{"formula": "H2O* → OH* + H* on Ir(111) at a MeCp precoverage of 1.9 nm⁻²", "case": "surface cell area 1.61 nm²", "xc": "rev-vdW-DF2", "remark": "this method missed its lab check on clean surfaces' barriers; any barrier to entering the layer is left out", "apparent activation energy relative to the gas-phase reactant [eV]": 0.27}